* the gas-phase dissociation Hf(NMe2)(OH)⁺ → Hf(OH) + NMe2⁺: ωB97M-V//ωB97X-D3(BJ) (remark: not checked against measurements; a ground state's spin is unsure; the ion is taken intact, though it has a lower isomer) dissociation energy at 0 K 6.50 eV
* a-InGaZnO (In:Ga:Zn = 1:4:1), Zn atom (with a share of the trapped electrons; neighbours O at 1.94, 1.97 and 2.19 Å; nearest metal Ga at 2.37 Å; 2.88 Å from the defect) at interstitial H (charge -1; as a hydroxyl; nearest metals Ga at 2.4 Å, Ga at 2.4 Å, Ga at 2.4 Å, Ga at 2.5 Å and Ga at 2.8 Å): LAK on r2SCAN geometries (remark: such values missed their lab check; a learned potential made the glass; it may ionize in a larger cell; metals trap two of the electrons, and in HSE06 such forms are almost never as stable as charge +1) quadrupole coupling C_Q of ⁶⁷Zn 20.7 MHz, field-gradient asymmetry η 0.51
* low-cristobalite SiO2(101) carrying 4.9 single silanol (≡Si–OH) sites per nm², etch step (*O)3TiF + H2O(g) → (*O)2TiF(OH)···*OH (H2O adding across the Ti-O back bond; Ti in place of the reacting Si atom), 1.63 nm² cell: r2SCAN+rVV10 highest occupied level of the slab (before the step, relative to vacuum) -8.26 eV, lowest unoccupied level of the slab (before the step, relative to vacuum) -3.30 eV, change in the cell's outward dipole (at the transition state, from the surface before the step) 0.06 e Å
* gaseous AlCl2(NH2), name: amidodichloroaluminium: ωB97X-D3(BJ) Hirshfeld charge on the Al atom 0.56 e, Hirshfeld charge on each Cl atom -0.20 e, Hirshfeld charge on the amido ligand -0.16 e
* hydroxylated monoclinic HfO2(-111), with 2.3 terminal OH and 2.3 bridging OH per nm², band of the symmetric C-O stretch of O bonded to C and Hf (mixed with the C-C stretch of C bonded to C and two O; skeletal bend at C bonded to C and two O; one mode per cell) at the reacting site after the step OH* + CF3COOH → O2CCF3* + H2O, 1.3 nm² cell: rev-vdW-DF2 (remark: such values missed their lab check in r2SCAN+rVV10; the product may have lower forms) harmonic wavenumber 1411 cm-1
* wz-GaN with a cation-site Y concentration of 4.17%, stress-free, one quasi-random Ga46Y2N48 cell: r2SCAN (remark: not checked against measurements) longitudinal sound speed along c at open circuit 7.84 km/s
* the gas-phase dissociative electron attachment e⁻ + SnF2(OH) → SnF2⁻ + OH: CCSD(T)//ωB97X-D3(BJ) (remark: not checked against measurements) thermochemical threshold energy at 0 K 0.53 eV
* the gas-phase reaction Mo((CH3)3CN)2(N(CH3)2)2 → MoH((CH3)3CN)2(N(CH3)2) + CH3NCH2: transition-state theory on PBE0-D3(BJ) with Lindemann falloff (remark: the same calculation in ωB97M-V missed its lab check on main-group rates) log10 of the rate constant in s⁻¹ (300 °C, in 100 Pa of N2) -6.0
* HfZrO4 in Cmmm, #65, P interstitial: r2SCAN with HSE06 band edges (remark: a lower state may be missing; a further charge may be stable) highest stable charge 5 e, lowest stable charge -5 e
* gaseous GeF2Br2, name: dibromodifluorogermane: ωB97X-D3(BJ) zero-point energy 0.190 eV, lowest harmonic wavenumber 94 cm-1, highest harmonic wavenumber 758 cm-1
* clean Pt(111) surface, reaction Ru(tmm)(CO)3 → Ru(tmm)(CO)2* + CO* (Ru(tmm)(CO)3 = tricarbonyl(trimethylenemethane)ruthenium) at a full inhibitor layer of (dimethylamino)trimethylsilane (bound by SiMe3(NMe2) → SiC5H14N* + ½ H2; 1.8 per nm²), less one molecule per cell,, 1.67 nm² cell, gas at 10 Pa: transition-state theory on optB88-vdW//r2SCAN+rVV10 (remark: not checked against measurements; the product can fall back, so it assumes a further step that takes 1 s; with estimated vibrations) log10 of the net rate per site in s⁻¹, ignoring competing reactions (150 °C) 0.6, log10 of the net rate per site in s⁻¹, ignoring competing reactions (250 °C) 0.7, log10 of the net rate per site in s⁻¹, ignoring competing reactions (350 °C) 0.8
* hexagonal close-packed Na: r2SCAN + Boltzmann transport with electron-phonon scattering phonon-limited resistivity at 295 K (along a) 2.78 μΩ cm, phonon-limited resistivity at 295 K (along c) 2.77 μΩ cm, phonon-limited resistivity at 295 K (from the conductivity's mean over directions) 2.78 μΩ cm, electron mean free path at 295 K, as ρλ over the phonon-limited resistivity 51.5 nm
* non-crystalline InGaZnO4, O atom (bonded to 1 In, 1 Ga and 2 Zn; 3.03 Å from the defect) at an O vacancy (charge 0; the missing O was bonded to 1 In, 1 Ga and 1 Zn; nearest metals In at 1.6 Å, Ga at 1.6 Å, Zn at 2.7 Å, Zn at 3.1 Å and Ga at 3.4 Å): r2SCAN (remark: not checked against measurements; a learned potential made the glass; with the core hole its sign may differ) initial-state O 1s binding-energy shift (relative to its element's mean in the defect-free film) -0.05 eV, initial-state O 1s binding-energy shift (relative to the same atom without the defect) 0.08 eV
* C2H5 adsorbed on Al/Sc-terminated Al3Sc(111) precovered with 13.8 Al per nm², 1.16 nm² cell: RPBE//rev-vdW-DF2 (remark: the same calculation in rev-vdW-DF2 missed its lab check on clean surfaces) formation energy (against CH4(g) and H2(g)) 1.68 eV, change in adsorption energy from the clean surface (positive if weaker) -0.02 eV
* free-standing α-Al2O3 in the corundum structure (R-3c, (01-12) slab, thickness = 8 cation layers), indexed on a 4.8 × 4.8 × 13.0 Å cell, with 3 H2O taken up on each face per 24 Å² cell: PBEsol on r2SCAN+rVV10 geometries (remark: not checked against measurements; some molecules are loosely bound and turn easily; sensitive to the arrangement of H) magnitude of the difference between its faces' vacuum levels 0.00 eV
* rutile-phase TiO2 containing 1 Zn and 1 W in place of Ti atoms per 8 formula units, lowest arrangement found, stress-free, space group Cm: DD-PBE0 on r2SCAN+rVV10 geometries (remark: not checked against measurements; functionals give different space groups) calculated band gap 3.27 eV
* the reaction SiF2CH3* → CH3* + SiF2* on Si-terminated Mo3Si(110): optB88-vdW//rev-vdW-DF2 (remark: the same calculation in rev-vdW-DF2 missed its lab check) activation barrier from the adsorbed reactant 0.79 eV
* formation of the NiH⁺/I⁻ ion pair in electron collisions with free NiHI molecules: B2GP-PLYP-D3(BJ)//ωB97X-D3(BJ) (remark: not checked against measurements) thermochemical threshold energy at 0 K 7.81 eV
* *CH3C(O)2CHC(CH2)O + *O → *CH3C(O)2CHC(CH)O + *OH on Mo(110): optB88-vdW//rev-vdW-DF2 (remark: the same calculation in rev-vdW-DF2 missed its lab check) activation barrier from the separately adsorbed reactants 1.59 eV
* gas-phase dissociative electron attachment e⁻ + PH2(OSiMe3) → PH2⁻ + OSiMe3: B2GP-PLYP-D3(BJ)//ωB97X-D3(BJ) (remark: not checked against measurements) thermochemical threshold energy at 0 K 2.87 eV
* single gas-phase pair of neutral Si and S atoms, lowest electronic state found, relative to the separate atoms: scalar-relativistic Hartree-Fock (remark: not checked against measurements) interaction energy (0.9 Å apart) 93.10 eV, interaction energy (1 Å apart) 63.21 eV, interaction energy (1.1 Å apart) 41.58 eV, interaction energy (1.2 Å apart) 25.66 eV, interaction energy (1.3 Å apart) 14.40 eV, interaction energy (1.4 Å apart) 6.801 eV
* cleavage of one Al–Cl bond of Al(acac)Cl2* to yield Al(acac)Cl* and Cl* on the Al/Co-terminated (110) surface of CoAl, acac: acetylacetonate: rev-vdW-DF2 (remark: this method puts whole depositions too far uphill; the program warned about an electronic state) reaction energy (each species adsorbed separately) -0.17 eV
* gaseous OsBr4, name: osmium tetrabromide: PBE0-D3(BJ)//ωB97X-D3(BJ) (remark: not checked against measurements) anion vertical detachment energy 4.04 eV
* reaction cyclo[CH(Si)CHCHCHCH]* → (Cp)* + Si* on Ni/Si-terminated NiSi(111): r2SCAN+rVV10//rev-vdW-DF2 (remark: not checked against measurements) reaction energy (each species adsorbed separately) -0.70 eV